Formula & Space group & System & Functional & Result \\
\hline
YNbSn & P4/nmm & - & GGA-PBEsol & ρ × λ parallel to the c axis 12.64 10⁻¹⁶ Ω m² \\
AlB$_{4}$P$_{5}$ & R3m, rhombohedral & - & PET-OMat-S (machine-learned potential) & formation energy per atom -0.30 eV per atom \\
LiYAuTl & F$\bar{4}$3m, cubic & - & PET-OMat-S (machine-learned potential) & mean atomic volume 20.7 Å³/atom \\
CuTi$_{2}$SbP$_{2}$ & Pmm2, orthorhombic & - & SG4 & mean atomic volume 15.5 Å³/atom \\
Fe$_{2}$Pd$_{7}$ & Fmmm, orthorhombic & - & GGA-PBEsol & mean atomic volume 14.0 Å³/atom \\
MgCdSn$_{2}$SbAs$_{3}$ & Cm, monoclinic & - & GGA-PBEsol & formation energy per atom -0.12 eV per atom \\
VSnS$_{3}$Se & P3m1, trigonal & at the lattice parameters of VPtS$_{3}$Se & rVV10+SOC & density of states within about 0.2 eV of the Fermi energy 0.306 states/eV per atom; max. atomic spin moment m$_{s}$ 1.150 μB; maximum magnitude of the site-projected orbital moment 0.013 μB \\
PbCd$_{2}$Hg$_{2}$Se$_{5}$ & I$\bar{4}$m2, tetragonal & - & r²SCAN+SOC & formation energy per atom -0.47 eV per atom \\